First-principles data

- Zr5Se4 [I4/m]: MACE-MPA-0 (machine-learned potential) arithmetic mean of the Voigt and Reuss shear moduli 40.43 GPa, aggregate Young's modulus Y (VRH) 104.7 GPa, C11 127.8 GPa, C12 62.45 GPa, C13 57.46 GPa, C33 156.4 GPa
- Al4AsSb3 [I-42m]: MACE-MPA-0 (machine-learned potential) arithmetic mean of the Voigt and Reuss shear moduli 26.66 GPa, aggregate Young's modulus Y (VRH) 68.95 GPa, C11 79.36 GPa, C12 43.09 GPa, C13 43.70 GPa, C33 80.67 GPa
- ZrAg3NaSe3S [R3m]: HSE arithmetic mean of the Voigt and Reuss shear moduli 11.90 GPa, aggregate Young's modulus Y (VRH) 31.43 GPa, NaAg3ZrSe4–NaAg3ZrS4 mixing energy (P-43m endmembers as reference) -1.057 meV atom⁻¹, ν (Hill average) 0.320, polycrystalline longitudinal sound velocity 3.095 km s⁻¹, transverse elastic wave velocity in the polycrystal 1.591 km s⁻¹
- Cd3In2O6 [R3m]: MACE-MPA-0 (machine-learned potential) arithmetic mean of the Voigt and Reuss shear moduli 25.26 GPa, aggregate Young's modulus Y (VRH) 70.52 GPa, C11 150.4 GPa, C12 110.2 GPa, C13 80.67 GPa, C33 172.3 GPa
- CrCsSe2 [R3m]: GGA-PBEsol arithmetic mean of the Voigt and Reuss shear moduli 27.69 GPa, aggregate Young's modulus Y (VRH) 69.73 GPa, C11 83.63 GPa, C12 29.78 GPa, C13 27.95 GPa, C33 96.55 GPa
- GaCuPdHf [F-43m]: PET-OMAD-S (machine-learned potential) arithmetic mean of the Voigt and Reuss shear moduli 18.09 GPa, aggregate Young's modulus Y (VRH) 52.13 GPa, C11 155.0 GPa, C12 142.0 GPa, C44 34.80 GPa, ν (Hill average) 0.441
- PbGeO4 [Pnc2]: MACE-MPA-0 (machine-learned potential) arithmetic mean of the Voigt and Reuss shear moduli 23.76 GPa, aggregate Young's modulus Y (VRH) 66.35 GPa, largest normal-mode wavenumber at the simulation cell's Brillouin-zone center 647.5 cm^-1, PbO2–GeO2 mixing energy (Pbcn endmembers as reference) 67.71 meV atom⁻¹, ν (Hill average) 0.396, polycrystalline longitudinal sound velocity 4.185 km s⁻¹
- Ir5Y [P6/mmm]: MACE-MPA-0 (machine-learned potential) arithmetic mean of the Voigt and Reuss shear moduli 84.25 GPa, aggregate Young's modulus Y (VRH) 226.2 GPa, C11 329.1 GPa, C12 193.6 GPa, C13 164.9 GPa, C33 460.8 GPa
- BaCaLa [P4/nmm]: PET-OMat-S (machine-learned potential) arithmetic mean of the Voigt and Reuss shear moduli 8.04 GPa, aggregate Young's modulus Y (VRH) 20.45 GPa, C11 31.74 GPa, C12 0.95 GPa, C13 12.01 GPa, C33 21.41 GPa
- Al5TaTi4 [P2/m]: PET-OMat-S (machine-learned potential) arithmetic mean of the Voigt and Reuss shear moduli 65.04 GPa, aggregate Young's modulus Y (VRH) 165.1 GPa, ν (Hill average) 0.269, polycrystalline longitudinal sound velocity 6.315 km s⁻¹, transverse elastic wave velocity in the polycrystal 3.551 km s⁻¹, Θ_D (elastic) 463.6 K
- Cu4Pt6WMo [I4/mmm]: EAM (force field) arithmetic mean of the Voigt and Reuss shear moduli 48.66 GPa, aggregate Young's modulus Y (VRH) 134.7 GPa, largest normal-mode wavenumber at the simulation cell's Brillouin-zone center 222.0 cm^-1, MoPt3Cu2–WPt3Cu2 mixing energy (P4/mmm endmembers as reference) 0.701 meV atom⁻¹, ν (Hill average) 0.385, polycrystalline longitudinal sound velocity 3.919 km s⁻¹
- AgCuCs2O2 [Fmmm]: GGA-PBEsol arithmetic mean of the Voigt and Reuss shear moduli 9.05 GPa, aggregate Young's modulus Y (VRH) 24.28 GPa, largest normal-mode wavenumber at the simulation cell's Brillouin-zone center 610.8 cm^-1, CsAgO–CsCuO mixing energy (I4/mmm endmembers as reference) -6.259 meV atom⁻¹, ν (Hill average) 0.341, polycrystalline longitudinal sound velocity 2.687 km s⁻¹
- Co2CdF6 [P-31m]: MACE-MPA-0 (machine-learned potential) arithmetic mean of the Voigt and Reuss shear moduli 27.79 GPa, aggregate Young's modulus Y (VRH) 74.24 GPa, C11 114.9 GPa, C12 61.39 GPa, C13 61.43 GPa, C33 86.87 GPa
- Rh5Pt2 [I4/mmm]: PET-OMat-S (machine-learned potential) arithmetic mean of the Voigt and Reuss shear moduli 110.6 GPa, aggregate Young's modulus Y (VRH) 288.3 GPa, C11 427.8 GPa, C12 127.8 GPa, C13 182.6 GPa, C33 360.0 GPa
- Au2ScY2 [P4/mbm]: PET-OMAD-S (machine-learned potential) arithmetic mean of the Voigt and Reuss shear moduli 14.64 GPa, aggregate Young's modulus Y (VRH) 41.38 GPa, C11 88.01 GPa, C12 83.22 GPa, C13 69.61 GPa, C33 96.46 GPa
- LuLi2KSb2 [P-3m1]: PET-OMAD-S (machine-learned potential) arithmetic mean of the Voigt and Reuss shear moduli 18.50 GPa, aggregate Young's modulus Y (VRH) 44.46 GPa, C11 68.17 GPa, C12 14.93 GPa, C13 11.07 GPa, C33 30.32 GPa
- In3Hg2Li3S8 [P-4]: HSE arithmetic mean of the Voigt and Reuss shear moduli 18.05 GPa, aggregate Young's modulus Y (VRH) 47.63 GPa, C11 56.31 GPa, C12 34.81 GPa, C13 38.47 GPa, C33 60.74 GPa
- LiRhS2 [P-3m1]: SOGGA arithmetic mean of the Voigt and Reuss shear moduli 42.69 GPa, aggregate Young's modulus Y (VRH) 108.2 GPa, C11 179.2 GPa, C12 66.25 GPa, C13 42.98 GPa, C33 87.94 GPa
- SnPbTi2O6 [I4mm]: GGA-PBEsol arithmetic mean of the Voigt and Reuss shear moduli 39.95 GPa, aggregate Young's modulus Y (VRH) 101.3 GPa, PbTiO3–SnTiO3 mixing energy (P4mm endmembers as reference) -1.182 meV atom⁻¹, ν (Hill average) 0.268, polycrystalline longitudinal sound velocity 4.355 km s⁻¹, transverse elastic wave velocity in the polycrystal 2.452 km s⁻¹
- Nb2SrBa3O9 [P-3m1]: SevenNet-l3i5 (machine-learned potential) arithmetic mean of the Voigt and Reuss shear moduli 49.43 GPa, aggregate Young's modulus Y (VRH) 125.3 GPa, C11 176.1 GPa, C12 62.56 GPa, C13 59.29 GPa, C33 114.0 GPa
- Fe2Ge [I4/mmm]: MACE-MPA-0 (machine-learned potential) arithmetic mean of the Voigt and Reuss shear moduli 55.19 GPa, aggregate Young's modulus Y (VRH) 148.2 GPa, C11 179.2 GPa, C12 156.0 GPa, C13 124.6 GPa, C33 253.5 GPa
- Cs2PtHgBr6 [I4/mmm]: GGA-PBEsol arithmetic mean of the Voigt and Reuss shear moduli 7.69 GPa, aggregate Young's modulus Y (VRH) 20.06 GPa, C11 24.97 GPa, C12 16.85 GPa, C13 5.98 GPa
- BiCdRbBr2Cl4 [C2]: PET-OMAD-S (machine-learned potential) arithmetic mean of the Voigt and Reuss shear moduli 4.62 GPa, aggregate Young's modulus Y (VRH) 12.34 GPa, largest normal-mode wavenumber at the simulation cell's Brillouin-zone center 227.6 cm^-1, RbCdBiBr6–RbCdBiCl6 mixing energy (P312 endmembers as reference) -0.372 meV atom⁻¹, ν (Hill average) 0.336, polycrystalline longitudinal sound velocity 2.218 km s⁻¹
- Sr4P2ClBr [P2/m]: r²SCAN arithmetic mean of the Voigt and Reuss shear moduli 21.10 GPa, aggregate Young's modulus Y (VRH) 52.27 GPa, ν (Hill average) 0.239, polycrystalline longitudinal sound velocity 4.177 km s⁻¹, transverse elastic wave velocity in the polycrystal 2.446 km s⁻¹, Θ_D (elastic) 256.9 K
- Ga6Al2P4Sb3As [Cm]: PET-OMat-S (machine-learned potential) arithmetic mean of the Voigt and Reuss shear moduli 36.39 GPa, aggregate Young's modulus Y (VRH) 90.62 GPa, largest normal-mode wavenumber at the simulation cell's Brillouin-zone center 378.7 cm^-1, Ga3AlP2Sb2–Ga3AlP2As2 mixing energy (Pm endmembers as reference) 6.152 meV atom⁻¹, ν (Hill average) 0.245, Vickers hardness (empirical model) 5.494 GPa
- CdSn3Te4 [Cmmm]: PET-OMAD-S (machine-learned potential) arithmetic mean of the Voigt and Reuss shear moduli 19.48 GPa, aggregate Young's modulus Y (VRH) 50.84 GPa, ν (Hill average) 0.305, polycrystalline longitudinal sound velocity 3.191 km s⁻¹, transverse elastic wave velocity in the polycrystal 1.691 km s⁻¹, Θ_D (elastic) 181.5 K
- Mn2Fe3Ni7 [F222]: MACE-MPA-0 (machine-learned potential) arithmetic mean of the Voigt and Reuss shear moduli 89.14 GPa, aggregate Young's modulus Y (VRH) 227.8 GPa, ν (Hill average) 0.278
- InAl3Cd2O8 [R-3m]: MACE-MPA-0 (machine-learned potential) arithmetic mean of the Voigt and Reuss shear moduli 64.76 GPa, aggregate Young's modulus Y (VRH) 170.1 GPa, largest normal-mode wavenumber at the simulation cell's Brillouin-zone center 673.5 cm^-1, CdIn2O4–CdAl2O4 mixing energy (Fd-3m endmembers as reference) 21.22 meV atom⁻¹, ν (Hill average) 0.313, polycrystalline longitudinal sound velocity 6.524 km s⁻¹
- Cu2Ni3Co [P3m1]: PET-OMat-S (machine-learned potential) arithmetic mean of the Voigt and Reuss shear moduli 79.09 GPa, aggregate Young's modulus Y (VRH) 207.0 GPa, C11 319.0 GPa, C12 125.5 GPa, C13 101.1 GPa, C33 329.7 GPa
- Fe5HfB2 [Immm]: MACE-MPA-0 (machine-learned potential) arithmetic mean of the Voigt and Reuss shear moduli 93.41 GPa, aggregate Young's modulus Y (VRH) 240.9 GPa, ν (Hill average) 0.290
- BaCaAu2 [P4/mmm]: MACE-MPA-0 (machine-learned potential) arithmetic mean of the Voigt and Reuss shear moduli 17.13 GPa, aggregate Young's modulus Y (VRH) 44.15 GPa, C11 56.56 GPa, C12 21.99 GPa, C13 21.83 GPa, C33 70.54 GPa
- Sc3Y3SiSe3S2 [P1]: PET-MAD-S 1.6 (machine-learned potential) arithmetic mean of the Voigt and Reuss shear moduli 49.57 GPa, aggregate Young's modulus Y (VRH) 122.7 GPa, largest normal-mode wavenumber at the simulation cell's Brillouin-zone center 370.8 cm^-1, ν (Hill average) 0.237, polycrystalline longitudinal sound velocity 5.526 km s⁻¹, transverse elastic wave velocity in the polycrystal 3.244 km s⁻¹